1. excess Pb atom in non-crystalline Si3N4, charge state 0, averaged over cells: DFT (r2SCAN) (remark: a learned potential made the glass) q_Bader(Pb) at the migration saddle 1.07 e
2. TaBr5(ads) → TaBr4(ads) + Br(ads) on Al-terminated Al3Ta(110), CH3CH(CH2)CH3-precovered at 3.6 nm⁻², in-plane cell area 1.4 nm²: r2SCAN+rVV10//rev-vdW-DF2 (remark: the same calculation in rev-vdW-DF2 missed its lab check on clean surfaces' barriers; the layer rearranges into a higher form than its reference, and a lower one may exist) energy barrier for the surface reaction from the adsorbed initial state 0.47 eV